Calculated properties

HSE06 hybrid DFT run on Ir2Sn2SeS (space group Pc), +2.4% (010) biaxial strain, out-of-plane dimension fixed finished: mean distance to the closest neighbouring atom = 2.485 Å, shortest center-to-vertex distance in the S coordination polyhedron = 2.366 Å, maximum first-shell S–neighbour separation r_max = 2.721 Å
r2SCAN meta-GGA run on Ir3CuAl3 (space group R3m), -3.6% (10-10) biaxial strain, out-of-plane dimension fixed finished: mean distance to the closest neighbouring atom = 2.508 Å, shortest center-to-vertex distance in the Al coordination polyhedron = 2.448 Å, maximum first-shell Al–neighbour separation r_max = 2.753 Å
r2SCAN meta-GGA run on In3Al2P3Sb2 (space group Imm2), in the unit cell of In3Al2As3Sb2 finished: mean distance to the closest neighbouring atom = 2.607 Å, average of the 4 shortest interatomic distances from the P site = 2.584 Å
r2SCAN meta-GGA run on Ag2InSeS2 (space group Cc), +3% (001) biaxial strain, out-of-plane dimension fixed finished: mean distance to the closest neighbouring atom = 2.530 Å, shortest center-to-vertex distance in the Ag coordination polyhedron = 2.504 Å, maximum first-shell Ag–neighbour separation r_max = 2.665 Å
r2SCAN meta-GGA run on Au2PBi (space group I-42d), in the unit cell of In2PBi finished: mean distance to the closest neighbouring atom = 2.612 Å, average of the 4 shortest interatomic distances from the Au site = 2.770 Å
r2SCAN meta-GGA run on BaSrNH (space group P63mc), on the lattice of BaCaNH finished: mean distance to the closest neighbouring atom = 2.437 Å, average of the 5 shortest interatomic distances from the Sr site = 2.466 Å
r2SCAN meta-GGA run on V2Cr3 (space group I4/mmm), -3% (001) biaxial strain, out-of-plane dimension fixed finished: mean distance to the closest neighbouring atom = 2.418 Å, shortest center-to-vertex distance in the V coordination polyhedron = 2.441 Å, maximum first-shell V–neighbour separation r_max = 2.879 Å
r2SCAN+rVV10 run on Bi3SbTe6 (space group R3m), on the lattice of Bi3AsTe6 finished: mean distance to the closest neighbouring atom = 3.065 Å, average of the 6 shortest interatomic distances from the Sb site = 3.079 Å
r2SCAN meta-GGA run on RhCu3 (space group I4/mmm), +1.2% [100]/[001] shear strain finished: mean distance to the closest neighbouring atom = 2.555 Å, shortest center-to-vertex distance in the Cu coordination polyhedron = 2.553 Å, maximum first-shell Cu–neighbour separation r_max = 2.614 Å
r2SCAN meta-GGA run on Ti4NiRh (space group P4/mmm), -3% (001) biaxial strain, out-of-plane dimension fixed finished: mean distance to the closest neighbouring atom = 2.595 Å, shortest center-to-vertex distance in the Rh coordination polyhedron = 2.627 Å, maximum first-shell Rh–neighbour separation r_max = 2.627 Å
HSE06 hybrid DFT run on Be2Zn3S5 (space group R3m), [0001] axis strained by +2.4%, remaining dimensions unchanged finished: mean distance to the closest neighbouring atom = 2.228 Å, shortest center-to-vertex distance in the Be coordination polyhedron = 2.114 Å, maximum first-shell Be–neighbour separation r_max = 2.225 Å
r2SCAN meta-GGA run on BaNbF6 (space group Fm-3m), on the lattice of SrNbF6 finished: mean distance to the closest neighbouring atom = 2.010 Å, average of the 6 shortest interatomic distances from the Ba site = 2.446 Å
r2SCAN meta-GGA run on WO3 (space group P-421m), +4.5% [110]/[001] shear strain finished: mean distance to the closest neighbouring atom = 1.798 Å, shortest center-to-vertex distance in the O coordination polyhedron = 1.774 Å, maximum first-shell O–neighbour separation r_max = 2.017 Å
HSE06 hybrid DFT run on γ-Ba4Ta2O9 (space group P63/m), [1-100] axis strained by +2.4%, remaining dimensions unchanged finished: mean distance to the closest neighbouring atom = 2.154 Å, shortest center-to-vertex distance in the Ta coordination polyhedron = 1.895 Å, maximum first-shell Ta–neighbour separation r_max = 1.899 Å
r2SCAN meta-GGA run on Y5ScNi2Zn4 (space group C2/m), +3% biaxial strain in the (001) plane, other dimensions held finished: mean distance to the closest neighbouring atom = 2.937 Å, shortest center-to-vertex distance in the Sc coordination polyhedron = 2.997 Å, maximum first-shell Sc–neighbour separation r_max = 3.570 Å
r2SCAN meta-GGA run on CoPtNi2Si4 (space group I4mm), +2.4% (001) biaxial strain, out-of-plane dimension fixed finished: mean distance to the closest neighbouring atom = 2.321 Å, shortest center-to-vertex distance in the Ni coordination polyhedron = 2.313 Å, maximum first-shell Ni–neighbour separation r_max = 2.314 Å
r2SCAN meta-GGA run on Pd5AuBi4 (space group Immm), in the unit cell of Pd5AuSn4 finished: mean distance to the closest neighbouring atom = 2.726 Å, avg. 1NN shell distance (Bi site) = 2.774 Å
r2SCAN meta-GGA run on In4GaAs3Bi2 (space group Imm2), in the unit cell of In4GaAs3Sb2 finished: mean distance to the closest neighbouring atom = 2.757 Å, average of the 6 shortest interatomic distances from the Bi site = 3.072 Å
HSE06+D3 run on orthorhombic Sb2Se3 (space group Pnma), +4.5% shear strain between [001] and [010] finished: mean distance to the closest neighbouring atom = 2.619 Å, shortest center-to-vertex distance in the Se coordination polyhedron = 2.581 Å, maximum first-shell Se–neighbour separation r_max = 2.790 Å
r2SCAN meta-GGA run on HfSn2Se6, free-standing 2D crystal, in the unit cell of HfSn2S6 finished: mean distance to the closest neighbouring atom = 2.659 Å, vertical distance between the top and bottom atoms = 3.293 Å, average of the 3 shortest interatomic distances from the Se site = 2.669 Å
r2SCAN meta-GGA run on Y3NiLiCuAl3 (space group P-62c), +2.4% (0001) biaxial strain, out-of-plane dimension fixed finished: mean distance to the closest neighbouring atom = 2.758 Å, shortest center-to-vertex distance in the Cu coordination polyhedron = 2.861 Å, maximum first-shell Cu–neighbour separation r_max = 2.997 Å
r2SCAN meta-GGA run on MgZrZn (space group P4/nmm), +3% [100]/[001] shear strain finished: mean distance to the closest neighbouring atom = 2.832 Å, shortest center-to-vertex distance in the Mg coordination polyhedron = 2.785 Å, maximum first-shell Mg–neighbour separation r_max = 3.216 Å
DFT (PBEsol) run on Y2MnNi4As3 (space group P-4m2), in the unit cell of Y2MnNi4P3 finished: mean distance to the closest neighbouring atom = 2.385 Å, avg. 1NN shell distance (As site) = 2.284 Å
DFT (PBEsol) run on FePt2Ga (space group I4/mmm), [001] axis strained by +2%, remaining dimensions unchanged finished: mean distance to the closest neighbouring atom = 2.701 Å, shortest center-to-vertex distance in the Pt coordination polyhedron = 2.701 Å, maximum first-shell Pt–neighbour separation r_max = 2.758 Å
HSE06 hybrid DFT run on NaCdF3 (space group R3c), [11-20] axis strained by +2%, remaining dimensions unchanged finished: mean distance to the closest neighbouring atom = 2.239 Å, shortest center-to-vertex distance in the Na coordination polyhedron = 2.295 Å, maximum first-shell Na–neighbour separation r_max = 2.428 Å
HSE06 hybrid DFT run on AlAsO4 (space group C2221), -3% (001) biaxial strain, out-of-plane dimension fixed finished: mean distance to the closest neighbouring atom = 1.687 Å, shortest center-to-vertex distance in the O coordination polyhedron = 1.675 Å, maximum first-shell O–neighbour separation r_max = 1.747 Å
r2SCAN meta-GGA run on YLu2Cu3 (space group P4/mmm), in the unit cell of YLu2Au3 finished: mean distance to the closest neighbouring atom = 3.035 Å, average of the 14 shortest interatomic distances from the Cu site = 3.263 Å
r2SCAN meta-GGA run on Ca2AuO2I (space group R-3m), +1.5% (10-10) biaxial strain, out-of-plane dimension fixed finished: mean distance to the closest neighbouring atom = 2.340 Å, shortest center-to-vertex distance in the O coordination polyhedron = 2.023 Å, maximum first-shell O–neighbour separation r_max = 2.023 Å
r2SCAN+D3(BJ) run on NbW3S4Se4 (space group Imm2), +3% uniaxial strain along [001], other dimensions held finished: mean distance to the closest neighbouring atom = 2.466 Å, shortest center-to-vertex distance in the Nb coordination polyhedron = 2.467 Å, maximum first-shell Nb–neighbour separation r_max = 2.569 Å
DFT (PBEsol) run on Fe6Sc2N (space group P4/mmm), in the unit cell of Fe6Ga2N finished: mean distance to the closest neighbouring atom = 2.156 Å, average of the 12 shortest interatomic distances from the Sc site = 2.579 Å
r2SCAN meta-GGA run on CuO (space group P42/mmc), +3% [001]/[100] shear strain finished: mean distance to the closest neighbouring atom = 1.935 Å, shortest center-to-vertex distance in the O coordination polyhedron = 1.934 Å, maximum first-shell O–neighbour separation r_max = 1.939 Å
r2SCAN meta-GGA run on SrMgAg2In2 (space group P-3m1), +1% (0001) biaxial strain, out-of-plane dimension fixed finished: mean distance to the closest neighbouring atom = 2.962 Å, shortest center-to-vertex distance in the In coordination polyhedron = 2.787 Å, maximum first-shell In–neighbour separation r_max = 3.545 Å